Computed values

Calculations on brannerite-type PuTi$_2$O$_6$ with HSE06 yield a calculated E$_g$ of 3.04 eV.
With r2SCAN, we obtain for orthorhombic Ba$_5$Si$_2$N$_6$ [#19] an occupation n_5p per Ba atom of 5.9, a barium 5p band centre (filled states only, valence band top at zero) of -12.36 eV, an occupation n_3p per Si atom of 1.2, a silicon 3p band centre (filled states only, valence band top at zero) of -3.52 eV, an occupation n_2p per N atom of 4.6 and a nitrogen 2p band centre (filled states only, valence band top at zero) of -1.71 eV.
Calculations on the Ce-Au-Zn compound CeAu4Zn2 [I4/mmm, No. 139] with r2SCAN yield an ω$_p$ of 4.34 eV, an RMS Fermi velocity of 5.35 ×10⁵ m/s, a ρ·λ of 15.1 ×10⁻¹⁶ Ω m², a lowest plasma frequency ω$_p$ of 4.15 eV, a maximum plasma energy ħω_p of 4.43 eV and a ρλ along the most favorable axis of 14.9 ×10⁻¹⁶ Ω m².
Calculations on orthorhombic CuZn$_2$ [#62] with r2SCAN yield a real dielectric function ε$_1$(633 nm) of -8.1 and an ε$_2$ at 633 nm of 6.4.
Calculations on orthorhombic HfTiTa$_2$B$_4$ [#25] with r2SCAN yield an ε$_2$ at 0.5 eV excluding the intraband (Drude) term of 39, an ε$_2$ at 0.75 eV excluding the intraband (Drude) term of 29, an ε$_2$ at 1 eV excluding the intraband (Drude) term of 19, an ε$_2$ at 1.25 eV excluding the intraband (Drude) term of 19, an ε$_2$ at 1.5 eV excluding the intraband (Drude) term of 21 and an ε$_2$ at 2 eV excluding the intraband (Drude) term of 17.
Calculations on AcPuO4(OH)2 [P-1] with r2SCAN yield a m$_h$* at 10° from [1$\bar{1}$$\bar{1}$] of 8.5 m₀, a m$_h$* at 13° from [1$\bar{1}$1] of 10 m₀ and a m$_h$* at 21° from [11$\bar{1}$] of 25 m₀.
With r2SCAN+U, we obtain for monoclinic NaGeWO$_5$ [#15] a maximum local spin magnetic moment μ$_{spin}$ within a sphere of 0.45 Bohr magnetons and a relative energy of the lowest-lying non-altermagnetic spin structure (lowest altermagnet taken as zero) of -23 meV per magnetic atom.
Calculations on orthorhombic La$_8$ZnAl$_2$ [#71] with r2SCAN yield an ω$_p$ of 2.32 eV, an RMS Fermi velocity of 2.42 ×10⁵ m/s, a ρ·λ of 23.7 ×10⁻¹⁶ Ω m², a lowest plasma frequency ω$_p$ of 2.19 eV, a maximum plasma energy ħω_p of 2.42 eV and a ρλ along the most favorable axis of 22.3 ×10⁻¹⁶ Ω m².
Calculations on TiAu8Al2 [C2/m] with r2SCAN yield an average Bader volume per Ti atom of 10.2 Å3, an average Bader volume per Au atom of 21.4 Å3 and an average Bader volume per Al atom of 6.0 Å3.
Calculations on monoclinic Ca$_2$ScZrSb$_4$ [#10] with r2SCAN+rVV10 yield a L* of 64, a colour parameter a* of 6, a b* of 4 and a C* of 8.
With r2SCAN, we obtain for tetragonal MnFe$_3$ [#139] a total magnetic moment per atom of 1.92 μB/atom.
With r2SCAN, we obtain for CuHgCr4S8 [F-43m] a magnitude of the Cu spin magnetic moment with spin-orbit coupling of 0.19 Bohr magnetons, a magnitude of the Cr spin magnetic moment with spin-orbit coupling of 2.74 Bohr magnetons and a total m$_s$ (with SOC) of 11.07 μB per formula unit.
Calculations on cubic CuSbSe [#198] with r2SCAN yield a modulus of the antimony nuclear quadrupole coupling e²Qq/h of 311 MHz, a frequency of the uppermost Sb NQR line of 93.3 MHz, a selenium electric field gradient (V$_{zz}$) of 11.3 ×10²¹ V/m² and an EFG asymmetry parameter η at the Se site of 0.00.
Calculations on orthorhombic Sr$_2$Pd$_2$Pt [#71] with r2SCAN yield an average Bader volume per Sr atom of 18.9 Å3, an average Bader volume per Pd atom of 24.2 Å3 and an average Bader volume per Pt atom of 29.4 Å3.
Calculations on orthorhombic Sr$_3$Cu$_3$Zn [#63] with r2SCAN yield an ε$_2$ at 3 eV excluding the intraband (Drude) term of 4.6 and an ε$_2$ at 5 eV excluding the intraband (Drude) term of 2.9.
With r2SCAN, we obtain for tetragonal Sr$_2$Zn$_3$Ga$_4$Sn [#115] an average Bader volume per Sr atom of 19.4 Å3, an average Bader volume per Zn atom of 19.3 Å3, an average Bader volume per Ga atom of 22.2 Å3 and an average Bader volume per Sn atom of 26.9 Å3.